Calculated properties

HISS gives an indium-for-lead substitution in BaPbHf₂O₆ [Amm2, no. 38] (1 in 4) (remark: doubtful) a calculated largest energy gap near the Fermi level of 2.110 eV. WC predicts that Ni substituting for Rh (site 2 of 2) in Rh3In [I4/mmm] (16.7% Ni) has a density of states within about 0.4 eV of the Fermi energy of 1.120 states/eV per atom. DFT-PBEsol gives a (1 0 0)-oriented Mg₂ScSn₃ surface [Cmmm, no. 65] (6.7 Å film) (remark: doubtful) a density of states within about 0.2 eV of the Fermi energy of 0.635 states/eV per atom. DFT-HSE06 predicts that a palladium-for-nickel substitution (12-fold site) in Ti₅Ni₇ [P-3m1, no. 164] (1 in 21) (remark: doubtful: it includes the strain energy of another functional's geometry) has a substitution energy of -0.2 eV. DFT-r2SCAN gives ZrNiB₄ [Cmmm, no. 65] an E_form of -0.6 eV/atom. DFT-HSE06 predicts that PdNi5Te4Se4 [Imm2] (remark: doubtful: it includes the strain energy of another functional's geometry) has an E_form of -0.3 eV/atom. MVS gives an yttrium-for-hafnium substitution (next to 12 Fe, 3 Hf and 1 Ta) in Hf₂ZrTaFe₈ [P3m1, no. 156] (25% Y) a density of states within about 0.4 eV of the Fermi energy of 0.545 states/eV per atom, a DOS spin polarization near EF of 14.39 %, a total magnetic moment per cell of 31.41 μB and a largest single-site spin moment (m_max) of 2.658 μB. DFT-r2SCAN gives a neutral H interstitial in FrLiPo [P4/nmm] (24-atom cell) a maximum host-atom displacement of 0.049 angstrom. DFT-r2SCAN gives a (11-20)-oriented TlCdSbBr₆ surface [P312, no. 149] (7.1 Å film) a calculated lowest direct bandgap of 3.402 eV. DFT-PBEsol predicts that a neutral aluminum vacancy (site 2 of 5) in Pt₃Cu₂Al₁₀ [C2/m, no. 12] (45-atom cell, from the pure elements) has a defect formation energy of 2.3 eV. rev-vdW-DF2 predicts that Sc₂AlInSe₆ [Cm, no. 8] has an E_form of -1.1 eV/atom. TM gives Ag substituting for Pt (12-fold site) in Sc2Pt3CuSi4 [P-4m2] (1 in 12) (remark: doubtful: it includes the strain energy of another functional's geometry) a substitution energy of 1.8 eV.